Compound  Space group  Theory  Result
Au3CuTe2  No. 166  r²SCAN+rVV10 shifted to the HSE06 gap  computed absorption onset energy minus bandgap 0.28 eV; direct absorption onset at α = 10 μm⁻¹ 1.90 eV; α at 589 nm (direct transitions only) 12 per μm; η_max of an ideal 0.5 μm thick solar cell (direct transitions only) 22.5 %
InN7P4  No. 31  r2SCAN meta-GGA  average partial charge on indium by Bader partitioning 0.83 e; average partial charge on phosphorus by Bader partitioning 3.63 e; average partial charge on nitrogen by Bader partitioning -2.19 e
ordered Mg0.75Cd0.25CO3  No. 155  r2SCAN meta-GGA  average partial charge on magnesium by Bader partitioning 1.78 e; average partial charge on cadmium by Bader partitioning 1.44 e; average partial charge on carbon by Bader partitioning 2.41 e; average partial charge on oxygen by Bader partitioning -1.37 e
Au4AlGe  C2/c  r2SCAN meta-GGA  CIELAB lightness L* 88; CIELAB a* 0.00; CIELAB b* 3; CIELAB chroma C* 3
GaGeMn2  No. 107  r2SCAN meta-GGA  shortest Ga–Ge distance 2.50 Å; shortest Mn–Ga distance 2.63 Å; shortest Mn–Ge distance 2.63 Å
Al2Cu2Zr  No. 129  r2SCAN meta-GGA  interband contribution to ε_2 at 0.5 eV 50; interband contribution to ε_2 at 0.75 eV 36; interband contribution to ε_2 at 1 eV 26; interband contribution to ε_2 at 1.25 eV 15; interband contribution to ε_2 at 1.5 eV 14; interband contribution to ε_2 at 2 eV 14
PuI2Br  Immm  r²SCAN+rVV10  E_form -1.54 eV/atom
Cu4Mg  No. 87  r2SCAN meta-GGA  mean Bader atomic volume of magnesium 5.2 Å3; mean Bader atomic volume of copper 14.5 Å3
BaCuZn4  No. 12  r2SCAN meta-GGA  stiffness matrix element C46 -5.8 GPa
CoGa2Ir2Mn2V  No. 115  r2SCAN meta-GGA  E_form -0.45 eV/atom
Al5Ga6Mg  No. 12  r2SCAN meta-GGA  density of states at the Fermi level 0.36 per eV per atom
Ir4MgSi3Y2  No. 115  r2SCAN meta-GGA  wavelength of the reflectance dip 400 nm; minimum reflectance of the dip 44 %